compound	case	functional	remark	result
Ge cluster model GeH2(OH)-GeH3 undergoing Ge-Ge oxidation by peroxyacetic acid in water	3 additional explicit water molecules, 1 M etchant, stepwise oxidation	ωB97M-V/SMD//B3LYP-D4	this method missed its lab check; probably too high, as this functional overestimates saddles with a long O-O bond	G_rel of TS2 (Ge–O formation, Ge–Ge and O–O scission, 4 × H transfer, 25 °C, zero at isolated reactants) 109.7 kJ mol⁻¹
the aqueous cleavage of the Ge-O bond of Ge(OH)3-OH by HF	3 further explicit waters, etchant at 1 mol/L, associative path	PBE0-D3(BJ)/SMD//B3LYP-D4	this method missed its lab check; in ωB97M-V/SMD it lies below a neighboring minimum, so is no barrier from that side	TS2 free energy referenced to the free reactants (H-transfer step, T = 25 °C) 11.4 kJ mol⁻¹